According to r2SCAN on HSE06 geometries, S on the O site in baddeleyite-type hafnium oxide (q = -1, S = 1/2, 3-fold coordinated O site with a mean Hf–O distance of 2.08 Å, approximate C1 symmetry) has a total spin-up minus spin-down population of the Hf atoms of 0.67 electrons, a total spin-up minus spin-down population of the O atoms of 0.32 electrons and a total spin-up minus spin-down population of the S atoms of 0.01 electrons.

According to DD-PBE0 on HSE06 geometries, La on Hf's site in HfZrO4 [Pc] (polar orthorhombic phase, Hf and Zr in alternate (001) planes, charge 0, spin 1/2, about C1 symmetry) (remark: a lower, rearranged state exists; the defect's images may have set the spin's place) has a total spin-up minus spin-down population of the Hf atoms of -0.03 electrons, a total spin-up minus spin-down population of the La atoms of 0.01 electrons, a total spin-up minus spin-down population of the O atoms of 1.03 electrons and a total spin-up minus spin-down population of the Zr atoms of -0.01 electrons.

According to hybrid DFT (HSE06), a Si antisite on the Hf site in hafnon (hafnium silicate) (+1 charge state, S = 1/2, symmetry close to C1) (remark: a lower, rearranged state exists) has a total spin-up minus spin-down population of the Hf atoms of -0.01 electrons, a total spin-up minus spin-down population of the O atoms of 1.03 electrons and a total spin-up minus spin-down population of the Si atoms of -0.02 electrons.

According to DD-PBE0 on HSE06 geometries, a Hf interstitial in diamond cubic silicon [Fd-3m, #227] (charge q = 0, electron spin 1, symmetry ≈ C_3v) (remark: the ground state is unsure; sensitive to the k-mesh) has a total spin-up minus spin-down population of the Hf atoms of 0.42 electrons and a total spin-up minus spin-down population of the Si atoms of 1.58 electrons.